Simulation summary

At the WC level, MoTi (Cmmm) shows a volume per atom of 15.5 A^3/atom.
According to SevenNet-l3i5 (machine-learned potential), AlIn3N6Sc2 (Pm) has a volume per atom of 11.9 A^3/atom.